Computed values

YCu2Sn2 [P21/m] | r2SCAN | average Bader volume per Y atom: 17.4 Å3 | average Bader volume per Cu atom: 16.8 Å3 | average Bader volume per Sn atom: 25.0 Å3
ZrRuGa$_2$ [P2$_1$/m, #11] | r2SCAN | optical dielectric constant (real part, 633 nm): 3.9 | imaginary part of the dielectric constant at a wavelength of 633 nm: 21
CaPt$_2$GaSn [P4/nmm, #129] | r2SCAN | Sn 5s electron count per atom (filled states): 1.5 | Sn 5s-band center vs. E$_F$ (occupied states): -8.07 eV | Sn 5p electron count per atom (filled states): 3.0 | Sn 5p-band center vs. E$_F$ (occupied states): -3.61 eV
Pb$_2$Ni(PO$_4$)$_2$ [P2$_1$/c, #14] | HSE06 | calculated VBM–CBM gap: 5.07 eV